{"compound": "amorphous InGaZnO4 of low density (4.75 g/cm³)", "system": "O atom (bonded to 2 In and 2 Zn; 3.16 Å from the defect) at interstitial H (charge -1; as a hydroxyl; nearest metals In at 2.5 Å, Zn at 2.6 Å, In at 2.8 Å, Zn at 2.8 Å and Zn at 2.8 Å)", "method": "HSE06 on r²SCAN geometries", "remark": "such values missed their lab check; a learned potential made the glass; metals trap two of the electrons, and in HSE06 such forms are almost never as stable as charge +1; includes a lasting rearrangement of the glass; the sign means little, as η is near 1", "quadrupole coupling C_Q of ¹⁷O [MHz]": -1.88}